First-principles data

[r2SCAN on HSE06 geometries] wurtzite aluminium nitride, Zr–Zr complex (Zr(Al)–Zr(Al)), charge +1, spin 1/2, about Cs symmetry, nucleus: Zr with 4 N at 2.04 to 2.09 Å, part of the defect and with the most spin, mean of 2 alike (remark: hardly checked against measurements for such a metal; much of the isotropic part may be the PAW potential's error; the isotropic part is numerically unsure by about 3 MHz; the orbital term is left out, and may be large; the isotropic part lacks core polarization; in a test radical the isotropic part was over 25% off the all-electron value): isotropic component of the ⁹¹Zr hyperfine tensor = -29.8 MHz
[HSE06 (partly with r2SCAN force constants) + T-matrix] 3C-carborundum (space group F-43m, no. 216), Hf atom occupying a C lattice site (Hf(C)), relaxed off-site Hf, interstitial–vacancy-like configuration, defect charge +2 (remark: not checked against measurements; the defect's scattering is probably a little low; a charged defect's resonance can depend on the cell's size; from a small supercell, whose images affect the defect strongly): lowest phonon scattering resonance frequency (sharp or broad) from phase-shift analysis = 3.8 THz
[PBEsol ΔSCF on r2SCAN+rVV10 geometries] hydroxylated α-Al2O3(0001), with 15.3 bridging OH per nm², Ir atom (in a molecule with no bond to the surface; bonded to 6 O) of intact adsorbed Ir(acac)3, coverage 0.73 per nm² (remark: its lab check passed, but had no case like this; its calibration, in a metal, may not carry over; less sure for a transition metal in a compound): Ir 4f7/2 BE (vs. E_vac of the adsorbate-free surface, one-point calibration to experiment) = 66.61 eV
[RPBE-D3//r2SCAN+rVV10] SiH3(NMe2) adsorbed on α-cristobalite SiO2(101) with 4.9 Cl per nm², intact molecule, surface coverage 0.61 nm^-2 (remark: not checked against measurements): Ead (negative values indicate attraction to the surface) = -0.33 eV
[HSE06] Al2SbAs (space group P-4m2, no. 115), Cl in an interstitial position (Cl(i)), alloy with ordered site occupancies (remark: a lower state may be missing; this method missed its lab check): highest stable charge state = 1 e, lowest thermodynamically stable charge state = -1 e
[transition-state theory on r2SCAN+rVV10] isolated Rh adatom at the A step of stepped Ag(111) (square microfacet) (remark: this method missed its lab check on barriers; the adatom is metastable, as it's lower once it enters or rearranges the surface): k_hop,down per path (T = 25 °C) = 1.2 s⁻¹, k_hop,down per path (T = 100 °C) = 340 s⁻¹, k_hop,down per path (T = 250 °C) = 210000 s⁻¹, k_hop,down per path (T = 400 °C) = 7.6e+06 s⁻¹
[optB86b-vdW on r2SCAN geometries] Ni2Si (space group Pnma), Zr on Si's site (remark: not checked against measurements): solution energy of Zr relative to bulk Zr and bulk Si = 1.06 eV
[PW6B95-D3(BJ)//ωB97X-D3(BJ)] the gas-phase ligand exchange Rh(acac)(cod) + SiH2Cl2 → RhH(cod) + SiHCl2OC(CH3)(CHC(CH3)(O)), acac: acetylacetonate, cod: 1,5-cyclooctadiene (remark: not checked against measurements): ΔH_rxn at 298 K = 101.2 kJ mol⁻¹
[r2SCAN ΔSCF on r2SCAN+rVV10 geometries] hydroxylated monoclinic ZrO2(-111), with 4.5 bridging OH per nm², N atom (bonded to 2 C) of intact adsorbed 1,2,4-triazole, coverage 0.75 per nm² (remark: not checked against measurements): core-level N 1s binding-energy shift (relative to N bonded to 2 C in gaseous triazole) = -0.84 eV, initial-state part of the N 1s shift (relative to N bonded to 2 C in gaseous triazole) = 0.34 eV, final-state (screening) part of the N 1s shift (relative to N bonded to 2 C in gaseous triazole) = -1.18 eV
[HSE06 on r2SCAN geometries] amorphous ternary oxide containing indium and zinc in a mole ratio of 2 to 1, Zn atom (with a share of the trapped electrons; neighbours O at 1.95, 1.99 and 2.13 Å; nearest metal In at 2.60 Å; 3.48 Å from the defect) at interstitial H (charge -1; as a hydroxyl; nearest metals Zn at 2.4 Å, In at 2.8 Å, In at 2.9 Å, In at 3.0 Å and In at 3.1 Å) (remark: such values missed their lab check; a learned potential made the glass; metals trap two of the electrons, and in HSE06 such forms are almost never as stable as charge +1): ⁶⁷Zn quadrupole coupling constant (C_Q) = 29.4 MHz, quadrupole asymmetry parameter η = 0.50
[r2SCAN+rVV10] amorphous Si3N4 with 4.3 NH2 and 4.3 NH per nm², etch step (*N)SiF3 + HF(g) → *NH + SiF4(g) (HF breaking the last Si-N back bond, with a neighbouring group of the surface as the proton's relay; once the site has reacted with 2 HF), at the Si that starts bonded to F at 1.57, F at 1.58, F at 1.59 and N at 1.68 Å, whose 1.68 Å bond breaks, 1.16 nm² cell (remark: one patch of a glass that a learned potential made; one site of one small amorphous model; the reference surface relaxed to a lower form; the surface is metastable, as it has a lower form): ZPE(TS) − ZPE(adsorbed reactant) = -0.01 eV, zero-point vibrational energy (ZPVE) contribution to the transition state energy relative to isolated reactants = 0.05 eV, zero-point contribution to the adsorption energy of the reactant = 0.06 eV
[r²SCAN] amorphous multicomponent oxide with In, Ga and Zn cations in a mole ratio of 4:2:3, O atom (bonded to 4 In; 3.93 Å from the defect) at an O vacancy (charge 0; the missing O was bonded to 1 In, 1 Ga and 2 Zn; nearest metals Ga at 1.5 Å, Zn at 1.7 Å, Zn at 2.1 Å, In at 2.4 Å and Zn at 3.4 Å) (remark: such values missed their lab check; a learned potential made the glass): electric quadrupole coupling constant C_Q of the O-17 nucleus = 2.43 MHz, quadrupole asymmetry parameter η = 0.22
[r2SCAN+rVV10//rev-vdW-DF2] surface reaction RuO4* → RuO3* + O* on CsCl-type RuSi (110), Ru/Si-terminated, carrying 12.3 O per nm² beforehand, in-plane cell area 0.97 nm² (remark: the same calculation in rev-vdW-DF2 missed its lab check on clean surfaces' barriers; the surface itself rearranges; the layer rearranges into a higher form than its reference, and a lower one may exist; an adsorbed state may be short-lived; the layer has a lower arrangement that the search missed; the barrier may be too high, as the path starts above the reactants' lowest state; the search may have missed a lower arrangement of the layer; may include a further rebuilding of the surface; an earlier saddle may be higher): activation energy (Ea) relative to the adsorbed reactant state = 0.86 eV
[optB86b-vdW on r2SCAN geometries] molybdenum monocarbide (space group P-6m2, no. 187), vacancy-mediated migration of Ti, substituting for Mo, as a complex with a vacant Mo site (remark: not checked against measurements): binding energy of the solute–vacancy pair (positive values mean binding) = 0.27 eV
[HSE06 ΔSCF on r2SCAN geometries] monoclinic hafnium(IV) oxide (space group P2_1/c, no. 14), Ta–Lu complex (Ta(Hf)–Lu(Hf)), charge 0, atom: Lu with 7 O at 2.14 to 2.31 Å, part of the defect (remark: such values missed their lab check, which had only other elements): Lu 4d core-level binding energy shift relative to substitutional Lu on the Hf site in charge state -1 = 0.30 eV
[ωB97X-D3(BJ)] exchange reaction AlH(CH3)Cl(g) + SiH4(g) → AlH2Cl(g) + SiH3CH3(g): S(TS) − S(separated reactants) at 298 K and 1 bar on the singlet spin surface = -161.6 J/(mol K), ZPE correction to the singlet barrier height measured from the isolated reactants = 12.9 kJ mol⁻¹
[HSE06] C (space group Fd-3m), Li on C's site, charge +1, spin 1, about C3v symmetry, nucleus: C with 4 C at 1.47 to 1.55 Å, 1.47 Å from the atom with the most spin, mean of 6 alike (remark: may be spin-contaminated): ¹³C hyperfine tensor eigenvalue with the smallest absolute value = -6.55 MHz, principal ¹³C hyperfine coupling constant of intermediate magnitude = -9.68 MHz, largest-magnitude principal component of the carbon-13 HFC tensor = -10.9 MHz, core-polarization contribution to the ¹³C isotropic hyperfine coupling constant = 0.20 MHz
[harmonic transition-state theory on RPBE//rev-vdW-DF2] adsorbed Si(CH3)(CHCH2) splitting into adsorbed SiCHCH2 and CH3 on the η2-CuAl(001) slab (Al/Cu-terminated, axes b < c < a): log10(k1/s⁻¹), forward step, T = 200 °C = 1.3, log10(k1/s⁻¹), forward step, T = 300 °C = 3.4, log10(k1/s⁻¹), forward step, T = 400 °C = 4.8, log10 of the reverse rate constant in s⁻¹ at 300 °C, per site at unit coverages = 4.8
[r²SCAN] wurtzite gallium mononitride (space group P6_3mc, no. 186), Zn–Ge complex (Zn(Ga)–Ge(Ga)), lowest-energy configuration for each charge state (remark: not checked against measurements): V_rel (q = 0) = 0.4 Å3, strain derivative of the formation energy in charge state 0 under tensile biaxial strain in the (001) plane = -8 meV/%, dE_f/dε for uniaxial stress ∥ [100] (ε > 0 in tension, q = 0, min. over orientations) = -7 meV/%, strain derivative of the defect formation energy for uniaxial stress along [100] (tensile strain positive), charge state 0, maximum over defect orientations = -1 meV/%
[HSE06+D3(BJ)//r2SCAN+rVV10] single Ta atom adsorbed on monolayer WSe2 (remark: the same calculation in r2SCAN+rVV10 missed its lab check on metal adatoms; the adatom is metastable, as it's lower once it enters or rearranges the surface): E_ads (vs. isolated atom, negative = bound) = -1.980 eV
[TASK on r2SCAN geometries] orthorhombic Pmc2₁ MgZnO2 with Ce at 1.3×10²¹ cm⁻³ on 6.25% of Zn sites, ordered alloy, periodically repeated neutral dopants, lattice constants fixed at the undoped r2SCAN values, no SOC (remark: not checked against measurements): average energy of the spin-majority Ce d-derived level within the conduction band, referenced to the valence-band maximum = 7.01 eV, lower edge of the majority-spin Ce d band in the conduction band relative to the VBM = 6.80 eV, maximum energy of the majority-spin Ce d-like conduction-band resonance above E_VBM = 7.26 eV, occupancy of the Ce d level in the conduction band, majority spin = 0.0 %, Ce contribution to the Ce d level in the conduction band, majority-spin channel = 61 %
[rev-vdW-DF2] 5-atom titanium nucleus on the surface of monolayer MoS2, most stable cluster geometry obtained, surface reaction not included (remark: the same calculation in r2SCAN+rVV10 missed its lab check; the intact adatom is only metastable; rests on an intact structure that is metastable against reacting with the surface): island binding energy per atom with respect to well-separated adatoms (> 0 if bound) = 1.23 eV, reaction energy for cluster(N) → cluster(N−1) + isolated adatom, all adsorbed = 1.66 eV
[r²SCAN] amorphous In-Ga oxide (In:Ga = 3:1), In atom (bonded to 6 O; 3.79 Å from the defect) at an O vacancy (charge 0; the missing O was bonded to 2 In and 2 Ga; nearest metals Ga at 1.7 Å, In at 2.3 Å, Ga at 2.4 Å, In at 2.5 Å and Ga at 3.5 Å) (remark: not checked against measurements; a learned potential made the glass; the structure isn't a minimum in HSE06; it may ionize in a larger cell; with the core hole its sign may differ): initial-state In 1s core-level binding energy shift relative to the In average in the defect-free film = -0.34 eV, initial-state indium 1s core-electron binding energy minus that of the same atom without the defect = 0.05 eV
[RPBE on rescaled r2SCAN geometries] hafnium(III) nitride (space group Fm-3m, no. 225), Cl at a vacancy trap on the N sublattice, Cl coordinated by 6 Hf and 12 N, vacancy formation energy included, Cl from HCl releasing H2, removed N referenced to elemental N (remark: not checked against measurements): heat of solution without zero-point correction = 6.01 eV, dissolution energy with r2SCAN zero-point correction = 6.02 eV